Calculated properties

Q: What does MS-PBEl give for Sr6SnGeO2 (Fm-3m) (remark: doubtful: the cell and its end members may not have kept one structure)?
A: The E_mix (ref. Sr3SnO and Sr3GeO, both Pm-3m) is 4.298 meV per atom.